formula	system	method	summed spin population Σρ(Hf) [electrons]	summed spin population Σρ(O) [electrons]	summed spin population Σρ(Pd) [electrons]
baddeleyite-type hafnium oxide	Pd on the Hf site, charge state +1, total spin 1/2, approximate point group C1	r2SCAN on HSE06 geometries	-0.03	0.93	0.10